compound	system	functional	remark	result
8-formula-unit perovskite SrZrO3 cell containing 1 Sc and 1 Nb in place of Zr atoms	space group P-1, lowest-energy configuration sampled, fully relaxed at zero pressure	HSE06 on r2SCAN+rVV10 geometries	not checked against measurements	computed Eg 4.52 eV
rock-salt GaN co-doped with 6.25 at.% Mg and 2.08 at.% W (cation basis)	stress-free, Ga44Mg3WN48 SQS supercell, one configuration	HSE06 on r2SCAN+rVV10 geometries	this method missed its lab check	computed Eg (counting any defect levels) 2.12 eV
bilayer of PtSSe (S-Pt-Se from the bottom) in AbC BcA stacking	stacking sequence read from the bottom up, capital letters denote anions	HSE06 on r2SCAN+rVV10 geometries	not checked against measurements	computed Eg 1.51 eV
La-P co-doped m-Hf0.5Zr0.5O2 (P21/c), 6.25 cat% La and 6.25 cat% P	stress-free, Hf14Zr14La2P2O64 SQS supercell, one configuration	HSE06 on r2SCAN+rVV10 geometries	not checked against measurements	computed Eg (counting any defect levels) 5.22 eV
rock-salt GaN co-doped with 12.5 at.% Mg and 4.17 at.% Mo (cation basis)	stress-free, Ga40Mg6Mo2N48 SQS supercell, one configuration	r2SCAN	the same calculation in HSE06 missed its lab check	computed Eg (counting any defect levels) 1.37 eV
antipolar orthorhombic (Pbca) HfO2 co-doped with 6.25 cat.% Si and 6.25 cat.% Ti	stress-free, Hf28Si2Ti2O64 SQS supercell, one configuration	HSE06 on r2SCAN+rVV10 geometries	not checked against measurements	computed Eg (counting any defect levels) 4.44 eV
layered hexagonal (held flat) GaN with Sr on 16.7% of the cation sites and Sn on 16.7% of the cation sites	stress-free, one quasi-random Ga32Sr8Sn8N48 cell	HSE06 on r2SCAN+rVV10 geometries	this method missed its lab check	computed Eg (counting any defect levels) 1.35 eV
4L GaS (AbbA/CaaC/AbbA/BccB)	stacking sequence read from the bottom up, capital letters denote anions	HSE06 on r2SCAN+rVV10 geometries	not checked against measurements	computed Eg 2.56 eV
monoclinic (P21/c) ZrO2 with Sc on 12.5% of the cation sites and compensating vacancies on 3.12% of the O sites	clamped to the polar phase's (001) plane at +2% biaxial strain, in its own lowest orientation, one quasi-random Zr28Sc4O62 cell	r2SCAN	not checked against measurements	computed Eg (counting any defect levels) 3.89 eV
Ba,W-codoped polar orthorhombic ZrO2 (Pca2₁) with 3.12% Ba and 3.12% W on the cation sites	mechanically free, single SQS configuration Zr30BaWO64, uniform polarization flip, spacer layers turn polar and polar layers turn into spacers	HSE06 on r2SCAN+rVV10 geometries	-	computed Eg (at the transition state) 4.17 eV
wurtzite AlN with Ca on 16.7% of the cation sites and Hf on 16.7% of the cation sites	(0001) film at -3% biaxial strain, one quasi-random Al32Ca8Hf8N48 cell, uniform polarization reversal through the layered hexagonal structure	HSE06 on r2SCAN+rVV10 geometries	-	computed Eg (at the transition state) 2.48 eV
antipolar orthorhombic (Pbca) HfO2 with Sn on 6.25% of the cation sites	clamped to the polar phase's (001) plane at -2% biaxial strain, in its own lowest orientation, one quasi-random Hf30Sn2O64 cell	HSE06 on r2SCAN+rVV10 geometries	not checked against measurements	computed Eg (counting any defect levels) 5.65 eV
cell of 16 CaO formula units in the NaCl structure with 8 Zn substituting for Ca	stress-free P1 structure, one SQS configuration	DD-PBE0 on r2SCAN+rVV10 geometries	not checked against measurements	computed Eg 4.28 eV
perovskite SrZrO3 with 1 V_Zr + 2 V_O per 8 f.u.	energetically preferred among sampled configurations, mechanically free, P1 structure	PBEsol	not checked against measurements; the perovskite cell is partly reconstructed	computed Eg 3.15 eV
single layer of Ga2O3 adopting an α-In2Se3-type lattice	relaxed from polar initial positions, fourfold metal on the lower side, sixfold on the upper	HSE06 on r2SCAN+rVV10 geometries	not checked against measurements	computed Eg 2.98 eV
polar orthorhombic (Pca21) HfO2 with La on 6.25% of the cation sites and V on 6.25% of the cation sites	stress-free, one quasi-random Hf28La2V2O64 cell, lowest unconstrained path found for polarization reversal in 32 formula units	HSE06 on r2SCAN+rVV10 geometries	-	computed Eg (at the transition state) 3.58 eV
4L GaSe (AbbA/CaaC/AbbA/BccB)	stacking sequence read from the bottom up, capital letters denote anions	HSE06 on r2SCAN+rVV10 geometries	not checked against measurements	computed Eg 2.12 eV
monoclinic (P21/c) Hf0.5Zr0.5O2 with Tb on 18.8% of the cation sites and compensating vacancies on 4.69% of the O sites	stress-free, one quasi-random Hf13Zr13Tb6O61 cell	r2SCAN	not checked against measurements; 4f levels left out	computed Eg (counting any defect levels) 4.17 eV
magnesium and hafnium co-doped GaN, hexagonal BN-like polymorph with planarity enforced, 16.7% and 16.7% of cation sites respectively	epitaxial constraint: wurtzite-phase (0001), biaxial strain +2%, single quasirandom configuration, Ga32Mg8Hf8N48	HSE06 on r2SCAN+rVV10 geometries	this method missed its lab check	computed Eg (counting any defect levels) 2.65 eV
GaN (wurtzite), Li content 4.17% and P content 4.17% of cation sites	stress-free, single Ga44Li2P2N48 special quasirandom structure, collective polarization reversal through the hexagonal-BN-like intermediate	HSE06 on r2SCAN+rVV10 geometries	-	computed Eg (at the transition state) 2.51 eV
PtSe2 monolayer on a polar CuGaP2Se6 monolayer	√3×√3 on 1×1, 30° twist, polar layer lattice-matched by strain, its polarization P directed toward PtSe2, contact at its Cu-side surface	HSE06 on r2SCAN+rVV10 geometries	not checked against measurements	computed Eg 1.83 eV
antipolar orthorhombic (Pbca) ZrO2 with Ca on 3.12% of the cation sites, compensating vacancies on 1.56% of the O sites and uncompensated vacancies on 3.12% of the O sites	stress-free, one quasi-random Zr31CaO61 cell	r2SCAN	not checked against measurements	computed Eg (counting any defect levels) 1.66 eV
zinc and silicon co-doped Al0.75Sc0.25N, hexagonal BN-like polymorph with planarity enforced, 4.17% and 4.17% of cation sites respectively	stress-free, Al32Sc12Si2Zn2N48 SQS supercell, one configuration	LDA	the same calculation in HSE06 missed its lab check	computed Eg (counting any defect levels) 1.88 eV
a 5-layer stack of InSe in AbbA BccB CaaC AbbA CaaC stacking	sites lettered from the bottom, anions in capitals	r2SCAN+rVV10	not checked against measurements	computed Eg 1.09 eV
zinc-blende-type AlN alloyed with Ga and Y at cation fractions of 4.17% and 4.17%, respectively	stress-free, Al44Ga2Y2N48 SQS supercell, one configuration	r2SCAN	the same calculation in HSE06 missed its lab check	computed Eg (counting any defect levels) 3.71 eV
perovskite cell of 8 BaTiO3 units with co-substitution of 1 Ba by Bi and 1 Ti by Sc	one quasirandom arrangement, vanishing stress tensor, sp. gr. R3m	PBEsol	not checked against measurements	computed Eg 2.57 eV
antipolar orthorhombic (Pbca) HfO2 with Be on 3.12% of the cation sites and compensating vacancies on 1.56% of the O sites	clamped to the polar phase's (111) plane at 0% biaxial strain, in its own lowest orientation, one quasi-random Hf31BeO63 cell	HSE06 on r2SCAN+rVV10 geometries	not checked against measurements	computed Eg (counting any defect levels) 5.30 eV
antipolar orthorhombic (Pbca) HfO2 co-doped with 6.25 cat.% Al and 3.12 cat.% W	stress-free, Hf29Al2WO64 SQS supercell, one configuration	PBEsol	not checked against measurements	computed Eg (counting any defect levels) 2.63 eV
AlN (wurtzite), Sr content 12.5% and Hf content 12.5% of cation sites	no applied stress, one quasirandom Al36Sr6Hf6N48 supercell, lowest-energy route found for polarity inversion of 48 f.u., path unconstrained	HSE06 on r2SCAN+rVV10 geometries	-	computed Eg (at the transition state) 2.81 eV
bilayer of WSiGeN4 (N-Ge-N-W-N-Si-N from the bottom) on WSiGeN4 (N-Si-N-W-N-Ge-N from the bottom) in AbBcBbA BcCaCcB stacking	stacking sequence read from the bottom up, capital letters denote anions	r2SCAN+rVV10	not checked against measurements	computed Eg 1.64 eV
antiparallel bilayer of H-WTe2 on PtS2 in AbC BaB stacking	sites labeled bottom to top, uppercase for anions and lowercase for cations, strained to the same lattice parameter	HSE06 on r2SCAN+rVV10 geometries	not checked against measurements	computed Eg 0.77 eV
ZrO2 in space group Pca2₁ (No. 29)	film orientation (101), biaxial strain +2%, switching mode uniform, path with polar and spacer layers exchanged	HSE06 on r2SCAN+rVV10 geometries	-	computed Eg (at the transition state) 5.66 eV